First-principles data

HISS + one-dimensional multiphonon theory with HSE06 coupling gives Sn at the La position (Sn_{La}) in hexagonal La2O3 [P-3m1] (net magnetization 1 μB (q = -2), 0 μB (q = -3)) (remark: one charge is never the lowest (negative U); the same atoms are lower as another defect; such values missed their lab check badly, and real capture can be far faster) a σn (direct multiphonon, 300 K, q = -2) of 2.6e-17 cm².
r2SCAN+rVV10 gives an F atom (bonded to C; F-C 1.36 Å; one of 3 alike) of intact adsorbed hexafluoroacetylacetone (enol) on bare (001) surface of monoclinic HfO2 (surface coverage 0.95 nm⁻²) (remark: the surface is metastable, as it has a lower form; at best metastable, as a reacted form is lower; a bond of the surface opens) a perpendicular height above the outermost heavy atom of the adsorbate-free substrate of 2.1 Å.
rev-vdW-DF2 predicts that the reaction Ni(iPr-dad)2* → Ni(CH3CH(CH3)NCHCHNC(CH3)CH3)(iPr-dad)* + H* on Ni/Si-terminated NiSi(111) precovered with 1.3 N(CH3)2 per nm² (1.54 nm² cell, iPr-dad: 1,4-diisopropyl-1,4-diazabutadiene) has a d(C–H) at the transition state for the bond being cleaved of 1.72 Å, a ν_imag of the transition state (magnitude, slab frozen) of 459 cm^-1, a net Bader charge of the adsorbate at the transition state of -0.32 e and a zero-point vibrational energy correction to the forward reaction barrier of -0.20 eV.
HSE06 on r2SCAN geometries predicts that an O atom (bonded to 1 In and 2 Ga; 3.85 Å from the defect) at interstitial H (charge -1; as a hydroxyl; nearest metals Zn at 2.3 Å, Ga at 2.3 Å, In at 2.5 Å, Ga at 2.8 Å and Ga at 3.0 Å) in amorphous In-Ga-Zn oxide (In:Ga:Zn = 1:4:1) (remark: such values missed their lab check; a learned potential made the glass; metals trap two of the electrons, and in HSE06 such forms are almost never as stable as charge +1) has a ¹⁷O QCC (C_Q) of 5.97 MHz.